Calculated properties

orthorhombic Y4AgGa3 [Amm2] / r2SCAN / density 5.79 g/cm³ / energy above competing phases 44 meV/atom / cohesive energy 4.09 eV/atom / states at Fermi level 0.67 per eV per atom